First-principles data

crystal, space group, functional, result
tetragonal Ba3BN3, P4/mmm, r2SCAN shifted to the HSE06 gap, zero-frequency electronic refractive index 2.31; optical dielectric constant 5.35; index of refraction n for 589 nm light 2.43; static electronic birefringence 0.472; birefringence (λ = 589 nm) 0.824; photon energy hν at the 1 per micron onset of direct absorption 1.44 eV
C25H27N3O4, P1, r2SCAN+rVV10 shifted to the HSE06 gap, zero-frequency electronic refractive index 1.73; optical dielectric constant 2.98; index of refraction n for 589 nm light 1.77; static electronic birefringence 0.197; birefringence (λ = 589 nm) 0.224; Abbe coefficient 20
Ce3Si6N11, P4bm, r2SCAN shifted to the HSE06 gap, zero-frequency electronic refractive index 2.06; optical dielectric constant 4.23; index of refraction n for 589 nm light 2.09; static electronic birefringence 0.063; birefringence (λ = 589 nm) 0.070; Abbe coefficient 40
Sr11Cd6Sb12, C2/m, r2SCAN+rVV10 shifted to the HSE06 gap, zero-frequency electronic refractive index 3.36; optical dielectric constant 11.3; index of refraction n for 589 nm light 4.17; static electronic birefringence 0.206; birefringence (λ = 589 nm) 0.206; photon energy hν at the 1 per micron onset of direct absorption 0.99 eV
rhombohedral Os3ZrBa4O12, R-3m, r2SCAN shifted to the HSE06 gap, zero-frequency electronic refractive index 2.82; optical dielectric constant 7.94; index of refraction n for 589 nm light 1.98; static electronic birefringence 1.162; birefringence (λ = 589 nm) 0.259; photon energy hν at the 1 per micron onset of direct absorption 1.38 eV
tetragonal Fe8MnZn3O16, P-4m2, r2SCAN+U shifted to the HSE06 gap, zero-frequency electronic refractive index 2.21; optical dielectric constant 4.89; index of refraction n for 589 nm light 2.36; static electronic birefringence 0.012; birefringence (λ = 589 nm) 0.020; photon energy hν at the 1 per micron onset of direct absorption 2.69 eV
monoclinic CaH2Cl6, C2/c, r2SCAN+rVV10 shifted to the HSE06 gap, zero-frequency electronic refractive index 1.64; optical dielectric constant 2.68; index of refraction n for 589 nm light 1.66; static electronic birefringence 0.174; birefringence (λ = 589 nm) 0.195; Abbe coefficient 38
triclinic VMn2O4, P1, r2SCAN+U shifted to the HSE06 gap, zero-frequency electronic refractive index 2.55; optical dielectric constant 6.53; index of refraction n for 589 nm light 2.06; static electronic birefringence 0.234; birefringence (λ = 589 nm) 0.207; photon energy hν at the 1 per micron onset of direct absorption 1.27 eV